MS-B86bl predicts that a neutral vacant H site (Va_H) in a sheet of H3OBr (35-atom supercell, referenced to the pure elements) (remark: doubtful: it includes the strain energy of another functional's geometry) has a formation energy of 1.93 eV.
rVV10 predicts that a neutral vacant Hf site (Va_Hf) (site 2 of 2) in Hf3PtSe8 (P-3m1, trigonal) (36-atom supercell, referenced to the pure elements) has a formation energy of 6.70 eV.
HSE06 predicts that a neutral H interstitial in NaGeP (P63mc) (24-atom cell, from the pure elements) (remark: doubtful: it includes the strain energy of another functional's geometry) has a formation energy of 0.96 eV.
r2SCAN+rVV10+SOC predicts that a neutral Ga-on-As antisite (Ga_As) (site 6 of 6) in Ga7PAs6 (R3m, rhombohedral) (42-atom supercell, referenced to the pure elements) (remark: doubtful: it includes the strain energy of another functional's geometry) has a formation energy of 2.31 eV.
MACE-MPA-0+D3(BJ) (machine-learned potential) predicts that a neutral vacant Al site (Va_Al) in InAlB2N4 (Pmm2, orthorhombic) (32-atom supercell, referenced to the pure elements) has a formation energy of 4.15 eV.
PBEsol+D3 predicts that a neutral vacant Zn site (Va_Zn) in a sheet of PbZnTe2 (36-atom supercell, referenced to the pure elements) (remark: doubtful: it includes the strain energy of another functional's geometry) has a formation energy of 0.98 eV.
PBEsol predicts that a neutral B interstitial (B_i) in Zr4CuC2 (Cmcm, orthorhombic) (28-atom supercell, referenced to the pure elements) has a formation energy of 0.85 eV.
rev-vdW-DF2 gives a neutral H interstitial in TaRhCu4 (F-43m) (24-atom cell, from the pure elements) (remark: doubtful: it includes the strain energy of another functional's geometry) a formation energy of 0.45 eV.